{"compound": "Y4BiSb3", "space_group": "Pm-3m, no. 221", "method": "r²SCAN", "volume per atom [Å³/atom]": 30}